{"compound": "NaMnO4", "space_group": "P21/c", "system": "neutral O vacancy (site 4 of 4), 24-atom cell, from the pure elements", "method": "HSE06 hybrid DFT", "E_form [eV]": 0.01}
{"compound": "Yb2CdS4", "space_group": "I4_1/amd", "system": "neutral antisite Cd on the S sublattice (Cd_S), relative to the pure elements, supercell of 28 atoms", "method": "r2SCAN meta-GGA", "remark": "doubtful: a label or description may not fit the structure that was computed", "E_form [eV]": 0.96}
{"compound": "Li2ThTl2S4", "space_group": "C2/m", "system": "neutral antisite Li on the Th sublattice (Li_Th), relative to the pure elements, supercell of 36 atoms", "method": "HSE06 hybrid DFT", "remark": "doubtful: it includes the strain energy of another functional's geometry", "E_form [eV]": 8.37}
{"compound": "Sc6RuBi2", "space_group": "P-62m", "system": "neutral vacancy on the Sc sublattice (V_Sc) (12-fold site), relative to the pure elements, supercell of 27 atoms", "method": "PET-MAD-S 1.6 (machine-learned potential)", "E_form [eV]": 1.92}
{"compound": "TiNbSn4", "space_group": "I4/mcm", "system": "neutral antisite Nb on the Sn sublattice (Nb_Sn), relative to the pure elements, supercell of 24 atoms", "method": "PET-OMAD-S (machine-learned potential)", "E_form [eV]": 1.31}
{"compound": "NbSn3S8", "system": "neutral Nb-on-Sn antisite (site 1 of 2) in a sheet, 36-atom cell, from the pure elements", "method": "DFT (PBEsol)", "E_form [eV]": -1.88}
{"compound": "Ga3Al4P4As3", "space_group": "R3m", "system": "neutral vacancy on the Ga sublattice (V_Ga) (site 3 of 3), relative to the pure elements, supercell of 42 atoms", "method": "AM05", "remark": "doubtful: it includes the strain energy of another functional's geometry", "E_form [eV]": 3.51}
{"compound": "NbVC", "space_group": "P3m1", "system": "neutral Nb-on-V antisite (site 2 of 3), 36-atom cell, from the pure elements", "method": "optB88-vdW", "remark": "doubtful: it includes the strain energy of another functional's geometry", "E_form [eV]": 0.10}
{"compound": "CaBi2ZrO6", "space_group": "R3", "system": "neutral Bi vacancy (site 1 of 2), 30-atom cell, from the pure elements", "method": "HSE06 hybrid DFT", "E_form [eV]": 5.08}
{"compound": "AcOH", "space_group": "R-3m", "system": "neutral native Ac interstitial (Ac_i), relative to the pure elements, supercell of 24 atoms", "method": "DFT (PBEsol)", "E_form [eV]": 4.65}
{"compound": "Ti3Cu4Si2", "space_group": "P-62m", "system": "neutral Ti-on-Cu antisite (12-fold site), 27-atom cell, from the pure elements", "method": "HSE06 hybrid DFT", "remark": "doubtful: it includes the strain energy of another functional's geometry", "E_form [eV]": 0.65}
{"compound": "HfIrIn", "space_group": "P-62m", "system": "neutral vacancy on the Hf sublattice (V_Hf), relative to the pure elements, supercell of 27 atoms", "method": "r2SCAN+SOC", "remark": "doubtful: it includes the strain energy of another functional's geometry", "E_form [eV]": 3.34}
{"compound": "La5Sn2O12", "space_group": "C2/m", "system": "neutral Sn vacancy, 38-atom cell, from the pure elements", "method": "DFT-LDA", "remark": "doubtful: it includes the strain energy of another functional's geometry", "E_form [eV]": 9.80}
{"compound": "Au12AgIn3", "space_group": "Amm2", "system": "neutral vacancy on the In sublattice (V_In) (site 2 of 2), relative to the pure elements, supercell of 32 atoms", "method": "PET-OMat-S (machine-learned potential)", "E_form [eV]": 0.99}
{"compound": "RhPoBr", "system": "neutral Rh vacancy in a sheet, 36-atom cell, from the pure elements", "method": "DFT (PBEsol)", "E_form [eV]": 1.30}
{"compound": "MgPt5Ga", "space_group": "P4/mmm", "system": "neutral vacancy on the Pt sublattice (V_Pt) (12-fold site), relative to the pure elements, supercell of 28 atoms", "method": "DFT (PBEsol)", "E_form [eV]": 1.10}
{"compound": "Ca3Pt2Rh2Ge4", "space_group": "Immm", "system": "neutral vacancy on the Ge sublattice (V_Ge) (3-fold site), relative to the pure elements, supercell of 33 atoms", "method": "HSE06 hybrid DFT", "remark": "doubtful: it includes the strain energy of another functional's geometry", "E_form [eV]": 1.72}
{"compound": "Ca3Mg4La", "space_group": "P4/mmm", "system": "neutral antisite La on the Ca sublattice (La_Ca) (site 1 of 2), relative to the pure elements, supercell of 32 atoms", "method": "DFT (PBEsol)", "E_form [eV]": -0.01}
{"compound": "La2Rh3AuGa4", "space_group": "P-4m2", "system": "neutral vacancy on the Ga sublattice (V_Ga) (site 1 of 3), relative to the pure elements, supercell of 30 atoms", "method": "PET-OMat-S (machine-learned potential)", "E_form [eV]": 1.55}
{"compound": "In2GaN3", "space_group": "C2221", "system": "neutral N vacancy (next to 2 Ga and 2 In), 24-atom cell, from the pure elements", "method": "MACE-MPA-0 (machine-learned potential)", "E_form [eV]": 1.83}
{"compound": "Hf2RuGe2", "space_group": "P4/mbm", "system": "neutral vacancy on the Hf sublattice (V_Hf), relative to the pure elements, supercell of 30 atoms", "method": "r2SCAN+SOC", "remark": "doubtful: it includes the strain energy of another functional's geometry", "E_form [eV]": 2.90}
{"compound": "La2Ir4GaAs3", "space_group": "P-4m2", "system": "neutral vacancy on the La sublattice (V_La), relative to the pure elements, supercell of 30 atoms", "method": "r2SCAN+SOC", "remark": "doubtful: it includes the strain energy of another functional's geometry", "E_form [eV]": 4.47}
{"compound": "ZrMoN2", "space_group": "R-3", "system": "neutral vacancy on the Mo sublattice (V_Mo) (site 1 of 2), relative to the pure elements, supercell of 48 atoms", "method": "DFT-LDA", "remark": "doubtful: it includes the strain energy of another functional's geometry", "E_form [eV]": 2.33}
{"compound": "Ga2NP", "space_group": "Cm", "system": "neutral Li interstitial, 24-atom cell, from the pure elements", "method": "BEEF-vdW", "remark": "doubtful: it includes the strain energy of another functional's geometry", "E_form [eV]": 0.61}
{"compound": "Sc2HfZn6", "space_group": "P6/mmm", "system": "neutral antisite Hf on the Sc sublattice (Hf_Sc), relative to the pure elements, supercell of 27 atoms", "method": "DFT (PBEsol)", "E_form [eV]": 0.41}
{"compound": "Hf4O", "space_group": "R-3", "system": "neutral vacancy on the Hf sublattice (V_Hf) (14-fold site), O-rich environment, 30 atoms per supercell", "method": "BEEF-vdW", "remark": "doubtful: it includes the strain energy of another functional's geometry", "E_form [eV]": 1.37}
{"compound": "Sc2MoAl3", "space_group": "R-3m", "system": "neutral antisite Sc on the Al sublattice (Sc_Al), relative to the pure elements, supercell of 24 atoms", "method": "DFT-LDA", "E_form [eV]": 1.44}
{"compound": "TiPt4Se10", "space_group": "P-3m1", "system": "neutral Pt interstitial, 45-atom cell, from the pure elements", "method": "r2SCAN meta-GGA", "remark": "doubtful: it includes the strain energy of another functional's geometry", "E_form [eV]": 0.93}
{"compound": "MgPt6Bi", "space_group": "P4/mmm", "system": "neutral Bi-on-Pt antisite (next to 4 Bi and 8 Pt), 32-atom cell, from the pure elements", "method": "BEEF-vdW", "remark": "doubtful: it includes the strain energy of another functional's geometry", "E_form [eV]": 3.18}
{"compound": "Mg14YMn", "space_group": "P-6m2", "system": "neutral antisite Mn on the Mg sublattice (Mn_Mg) (next to 12 Mg), relative to the pure elements, supercell of 32 atoms", "method": "BEEF-vdW", "remark": "doubtful: it includes the strain energy of another functional's geometry", "E_form [eV]": 0.59}
{"compound": "MgRh2In", "space_group": "P4/mmm", "system": "neutral vacancy on the In sublattice (V_In), relative to the pure elements, supercell of 32 atoms", "method": "optB88-vdW", "remark": "doubtful: it includes the strain energy of another functional's geometry", "E_form [eV]": 3.32}
{"compound": "Ba3AlN3", "space_group": "P6_3/m", "system": "neutral vacancy on the Al sublattice (V_Al), relative to the pure elements, supercell of 42 atoms", "method": "vdW-DF-cx", "remark": "doubtful: it includes the strain energy of another functional's geometry", "E_form [eV]": 5.99}